When CdBeSe2 (space group #33) is calculated with derived from AMSET without the carriers' screening of phonons (r2SCAN's bands fitted to HSE06's, with spin-orbit coupling), and from the phonons' Boltzmann equation (r2SCAN+rVV10), the maximum p-type thermoelectric figure of merit at 300 K (calculated κL) is 0.0185. We ran derived from AMSET without the carriers' screening of phonons (r2SCAN's bands fitted to HSE06's, with spin-orbit coupling), and from the phonons' Boltzmann equation (r2SCAN+rVV10) on half-Heusler ThNiSn and found that its maximum p-type thermoelectric figure of merit at 300 K (calculated κL) is 0.236. When Rb2SnP2 (space group #72) is calculated with derived from AMSET without the carriers' screening of phonons (r2SCAN's bands fitted to HSE06's, with spin-orbit coupling), and from the phonons' Boltzmann equation (r2SCAN+rVV10), the maximum p-type thermoelectric figure of merit at 300 K (calculated κL) is 0.0377. We ran derived from AMSET without the carriers' screening of phonons (r2SCAN's bands fitted to HSE06's, with spin-orbit coupling), and from the phonons' Boltzmann equation (r2SCAN+rVV10) on MgZnS2 (space group #33) (temperature: 300, bands: hse06, carriers: holes, doping: 19) and found that its maximum p-type thermoelectric figure of merit at 300 K (calculated κL) is 0.0121. When Mg4GeSi (space group #166) is calculated with derived from AMSET without the carriers' screening of phonons (r2SCAN's bands fitted to HSE06's, with spin-orbit coupling), and from the phonons' Boltzmann equation (r2SCAN+rVV10), the maximum p-type thermoelectric figure of merit at 300 K (calculated κL) is 0.109. When AgMg2AlTe4 (space group #121) is calculated with derived from AMSET without the carriers' screening of phonons (r2SCAN's bands fitted to HSE06's, with spin-orbit coupling), and from the phonons' Boltzmann equation (r2SCAN+rVV10), the maximum p-type thermoelectric figure of merit at 300 K (calculated κL) is 0.065. We ran derived from AMSET without the carriers' screening of phonons (r2SCAN's bands fitted to HSE06's, with spin-orbit coupling), and from the phonons' Boltzmann equation (r2SCAN) on Ag2BeGeSe4 (space group #82) and found that its maximum p-type thermoelectric figure of merit at 300 K (calculated κL) is 0.154. We ran derived from AMSET without the carriers' screening of phonons (r2SCAN's bands fitted to HSE06's, with spin-orbit coupling), and from the phonons' Boltzmann equation (r2SCAN+rVV10) on HgCd4Te5 (space group #160) and found that its maximum p-type thermoelectric figure of merit at 300 K (calculated κL) is 0.0887. When wurtzite-derived MgGeN2 is calculated with derived from AMSET without the carriers' screening of phonons (r2SCAN's bands fitted to HSE06's, with spin-orbit coupling), and from the phonons' Boltzmann equation (r2SCAN+rVV10), the maximum p-type thermoelectric figure of merit at 300 K (calculated κL) is 0.0022.